Simulation summary

crystal; space group; functional; calculated band gap Eg [eV]
O32 Rh1 Sn7 W8; C2, #5; DFT-HSE06; 1.63
O4 Pb1 Zr1; Cmmm, #65; DFT-HSE06; 2.52
Pb15CuZr16O48; P1; DFT-HSE06; 3.52
In3 O5 Rb1; Pnma, #62; DFT-HSE06; 3.01
Ag16 Cu8 O32 P7 Pt1; P1, #1; DFT-HSE06; 0.84
Cd9 Hg2 Sr1; I41/amd, #141; DFT-HSE06; 0.00
kutnohorite CaMn(CO3)2; -; DFT-r2SCAN; 3.58
KNaSe; Pnma; DFT-HSE06; 3.11